Simulation summary

* BaCa7N4Br4 (space group R3m): r2SCAN theoretical density 3.81 g/cm³, formation energy with respect to competing phases 39 meV atom⁻¹, E_coh per atom 4.15 eV per atom
* N-apatite (Gd5Si3O12N): r2SCAN theoretical density 6.64 g/cm³, formation energy with respect to competing phases 50 meV atom⁻¹, E_coh per atom 6.81 eV per atom
* TiCoZn2 (space group I4/mmm): r2SCAN theoretical density 7.40 g/cm³, formation energy with respect to competing phases 119 meV atom⁻¹, E_coh per atom 3.22 eV per atom, DOS at the Fermi level 0.36 per eV per atom
* Mn9Al (space group P4/mmm): r2SCAN theoretical density 5.85 g/cm³, formation energy with respect to competing phases 21 meV atom⁻¹, E_coh per atom 3.32 eV per atom, DOS at the Fermi level 0.69 per eV per atom
* Hf2C (space group R-3m): r2SCAN theoretical density 12.50 g/cm³, formation energy with respect to competing phases 38 meV atom⁻¹, E_coh per atom 7.52 eV per atom, DOS at the Fermi level 0.65 per eV per atom
* BaBeSi2S6 (space group I4/mcm): r2SCAN+rVV10 theoretical density 2.69 g/cm³, formation energy with respect to competing phases 25 meV atom⁻¹, E_coh per atom 4.67 eV per atom
* Er8WMo7O24 (space group P-1): r2SCAN+U theoretical density 8.81 g/cm³, formation energy with respect to competing phases 34 meV atom⁻¹
* Zn14InGa3O20 (space group P2/m): r2SCAN theoretical density 5.89 g/cm³, formation energy with respect to competing phases 19 meV atom⁻¹, E_coh per atom 4.06 eV per atom
* Mo5Os4Ir15 (space group P-6m2): r2SCAN theoretical density 19.92 g/cm³, formation energy with respect to competing phases 25 meV atom⁻¹, E_coh per atom 7.25 eV per atom, DOS at the Fermi level 0.57 per eV per atom
* Sc2Se3 (space group R-3m): r2SCAN+rVV10 theoretical density 4.50 g/cm³, E_coh per atom 5.21 eV per atom; vs experiment: Sc2Se3 (Fddd): cohesive energy = 4.91 eV per atom (heats of formation); Sc2Se3 (Sc2S3 type, orthorhombic, Fddd): density = 4.55 g/cm³ (298 K)
* Cd2I3 (space group P-3m1): r2SCAN+rVV10 theoretical density 5.54 g/cm³, formation energy with respect to competing phases 22 meV atom⁻¹, E_coh per atom 2.02 eV per atom
* MgHf2N3 (space group P-3m1): r2SCAN theoretical density 10.36 g/cm³, formation energy with respect to competing phases 38 meV atom⁻¹, E_coh per atom 6.54 eV per atom, DOS at the Fermi level 0.16 per eV per atom
* Ta35AgTe5Se5 (space group P4): r2SCAN+rVV10 theoretical density 13.51 g/cm³
* Cs16Li16Co7BO32 (space group P1): r2SCAN+U theoretical density 4.48 g/cm³, formation energy with respect to competing phases 24 meV atom⁻¹
* ZnIn2SnN4 (space group I-42m): r2SCAN+rVV10 theoretical density 6.76 g/cm³, formation energy with respect to competing phases 20 meV atom⁻¹, E_coh per atom 3.83 eV per atom
* Ni4GeTe7 (space group P3m1): r2SCAN theoretical density 7.13 g/cm³, formation energy with respect to competing phases 29 meV atom⁻¹, E_coh per atom 3.38 eV per atom, DOS at the Fermi level 0.49 per eV per atom
* Ca2Zr3O8 (space group C2/m): r2SCAN theoretical density 4.30 g/cm³, formation energy with respect to competing phases 59 meV atom⁻¹, E_coh per atom 6.95 eV per atom
* Pd2InAl (space group P4/mmm): r2SCAN theoretical density 9.30 g/cm³, formation energy with respect to competing phases 25 meV atom⁻¹, E_coh per atom 4.27 eV per atom, DOS at the Fermi level 0.32 per eV per atom
* Zr3O (space group P63cm), no spin: r2SCAN theoretical density 6.71 g/cm³, E_coh per atom 6.48 eV per atom, DOS at the Fermi level 0.346 per eV per atom
* Ti3PtC2 (space group P63/mmc): r2SCAN theoretical density 8.27 g/cm³, formation energy with respect to competing phases 36 meV atom⁻¹, E_coh per atom 6.79 eV per atom, DOS at the Fermi level 0.58 per eV per atom
* MgB2O4 (space group R-3): r2SCAN theoretical density 3.12 g/cm³, E_coh per atom 6.30 eV per atom
* Zr3Pt3In2Sb (space group Imm2): r2SCAN theoretical density 10.26 g/cm³, formation energy with respect to competing phases 22 meV atom⁻¹, E_coh per atom 5.64 eV per atom, DOS at the Fermi level 0.84 per eV per atom
* Mg2RhH6 (space group Fm-3m): r2SCAN theoretical density 3.67 g/cm³, formation energy with respect to competing phases 72 meV atom⁻¹, E_coh per atom 2.81 eV per atom, DOS at the Fermi level 0.22 per eV per atom
* CuHgCdTe3 (space group C2/m): r2SCAN+rVV10 theoretical density 7.02 g/cm³, E_coh per atom 2.43 eV per atom, DOS at the Fermi level 0.408 per eV per atom